Computed values

| crystal | symmetry | system | theory | relative coherence contribution to the lattice thermal conductivity at 300 K (BTE, r2SCAN, one element's mass changed) [%] | four-phonon contribution to the total scattering rate of heat-carrying phonons at 300 K with one element's mass modified (BTE, r2SCAN) [%] | phonon MFP at 50% κL accumulation at 300 K from the r2SCAN BTE with the atomic mass of one element modified [nm] | BTE-calculated LTC along the a axis at 300 K using r2SCAN with one element assigned a different mass [W/(m·K)] | κL along b at 300 K (r2SCAN, phonon BTE, modified mass for one element) [W/(m·K)] | κL along c at 300 K (r2SCAN BTE, mass of one atomic species changed) [W/(m·K)] |
|---|---|---|---|---|---|---|---|---|---|
| chalcopyrite BeSiAs2 | I-42d | temperature: 300, mass of: Be, mass: 28.1 | Boltzmann equation in r2SCAN+rVV10, with Be's mass set to 28.1 | 0.54 | 9.2 | 573.9 | 96.87 | 96.87 | 97.95 |
| P4SiSnZn2 | I-4 | temperature: 300, mass of: Si, mass: 74.0 | Boltzmann equation in r2SCAN, with Si's mass set to 74 | 0.27 | 9.1 | 441.7 | 32.69 | 32.69 | 30.79 |
| DyO2SY | P3m1 | temperature: 300, mass of: Dy, mass: 88.9 | Boltzmann equation in r2SCAN, with Dy's mass set to 88.9 | 1.00 | 3.0 | 63.3 | 18.00 | 18.00 | 12.98 |
| bismuth copper sulfide (BiCuS2) | Pnma | temperature: 300, mass of: Cu, mass: 209.0 | Boltzmann equation in r2SCAN+rVV10, with Cu's mass set to 209 | 5.11 | 13.4 | 85.2 | 2.25 | 3.21 | 1.55 |
| gallium aluminum oxide (GaAl3O6) | R3 | temperature: 300, grain: 20, mass of: Ga, mass: 27.0 | Boltzmann equation in r2SCAN, with Ga's mass set to 27 | 2.19 | 3.1 | 49.1 | 26.16 | 26.16 | 27.36 |
| lithium copper arsenide (LiCuAs2) | Pna21 | temperature: 300, mass of: Li, mass: 23.0 | Boltzmann equation in r2SCAN, with Li's mass set to 23 | 9.33 | 8.2 | 41.3 | 2.08 | 2.37 | 2.36 |
| HOTm | P21/c | temperature: 300, mass of: O, mass: 24.0 | Boltzmann equation in r2SCAN, with O's mass set to 24 | 1.09 | 3.0 | 112.6 | 13.51 | 22.65 | 26.51 |
| Zn4GeTe5 | P3m1 | temperature: 300, mass of: Zn, mass: 9.0 | Boltzmann equation in r2SCAN+rVV10, with Zn's mass set to 9 | 2.66 | 13.4 | 30.2 | 5.85 | 5.85 | 2.43 |
| Sr2MgBi2 | Cmc21 | temperature: 300, mass of: Mg, mass: 112.4 | Boltzmann equation in r2SCAN+rVV10, with Mg's mass set to 112.4 | 7.50 | 7.9 | 23.4 | 1.59 | 0.90 | 1.13 |
| BaSr2Nb4O8Te | P21/m | temperature: 300, mass of: Ba, mass: 40.1 | Boltzmann equation in r2SCAN, with Ba's mass set to 40.1 | 4.29 | 5.6 | 16.4 | 9.61 | 10.15 | 1.75 |
| RbCuHfS3 | Cmcm | temperature: 300, mass of: Rb, mass: 204.4 | Boltzmann equation in r2SCAN, with Rb's mass set to 204.4 | 6.00 | 17.0 | 11.5 | 3.75 | 0.86 | 3.28 |